Computed values

1. amorphous SiO2 with 4.1 Si-CH3 per nm², reaction Mo(CO)6 → Mo(CO)5* + CO, 1.45 nm² cell, gas at 10 Pa: transition-state theory on HSE06-D3(BJ)//r2SCAN+rVV10 (remark: not checked against measurements; may include the release of crowding strain; one patch of a glass that a learned potential made; the slab may have a lower form) log10 k in s⁻¹ for the product desorption step at 250 °C 12.7
2. amorphous Si3N4 with 4.3 NH2 and 4.3 NH per nm², reaction N-H* + HfCl4 → N-HfCl3* + HCl at a full inhibitor layer of CF3COOH (bound by CF3COOH + NH2* → C2O2F3* + NH3; 3.4 per nm²), less one molecule per cell,, 1.16 nm² cell, gas at 10 Pa: transition-state theory on r2SCAN+rVV10 (remark: not checked against measurements; its edge-sharing tetrahedra may be unusually reactive; one patch of a glass that a learned potential made; the slab has a lower form; with estimated vibrations) log10 k in s⁻¹ for the product desorption step at 250 °C 12.5, log10 γ (γ = reaction probability per collision) at 250 °C -3.5